Simulation summary

Calculations on PtVMn4C2 (Immm, No. 71) with DFT-r2SCAN (remark: doubtful: the cell and its end members may not have kept one structure) yield an E_mix (ref. V5PtC2 and Mn5PtC2, both Immm) of 186.0 meV per atom.

With AM05, we obtain for PtV4MnC2 (Immm, No. 71) (remark: doubtful: it includes the strain energy of another functional's geometry) an E_mix (ref. V5PtC2 and Mn5PtC2, both Immm) of -115.3 meV per atom.